Compound	Case	Theory	Remark	Result
otherwise H-passivated Si(001)-2×1 surface with rebonded SB steps	reaction SiH2Cl2(g) → SiH2Cl* + Cl* (dissociative adsorption) at two neighbouring rebonded atoms at a step's foot (bare Ge and bare Ge), 4.73 nm² cell	transition-state theory on r2SCAN+rVV10	this method missed its lab check on barriers	log10 of the rate constant of crossing the barrier in s⁻¹ (from the adsorbed state, 800 °C) 11.2; log10 of the rate constant of crossing the barrier in s⁻¹ (from the adsorbed state, 1000 °C) 11.3
Rh(CH2CHCH) adsorbed on Si-terminated MnP-type RhSi(011) (axes b < a < c)	-	rev-vdW-DF2	-	net Bader charge on the adsorbate -1.13 e; work function change on adsorption (one adsorbate per 1.58 nm²) -0.26 eV; highest harmonic wavenumber of the adsorbate 3086 cm-1